a-In-Ga-O (cation ratio In:Ga = 3:1), 18 Ga atoms, pristine structure from quench run 7 by r2SCAN (remark: not checked against measurements; a learned potential made the glass) -> mean initial-state Ga 1s binding-energy shift (of the 10 bonded to 4 O, relative to the mean of all) -0.11 eV, mean initial-state Ga 1s binding-energy shift (of the 6 bonded to 5 O, relative to the mean of all) 0.12 eV